We ran LDA on Ag5Al (space group #65) and found that its formation energy is -0.08 eV per atom. When a neutral S vacancy (site 3 of 3) in BeY3CrS7 (space group P63) (24-atom cell) is calculated with r2SCAN+rVV10 (remark: not the ground state), the net spin moment of the cell is 8 μB and the largest spin moment on one atom is 3.352 μB. When the Fe(Ti) defect (site 1 of 2) in BaTiO3 (space group #20) (1 in 6) is calculated with r2SCAN, the calculated gap between filled and empty levels is 0.992 eV. We ran r2SCAN+SOC on the (100) La2Zn2In surface (space group #127) (14.4 Å film) and found that its density of states within about 0.2 eV of the Fermi level is 0.817 states/eV per atom.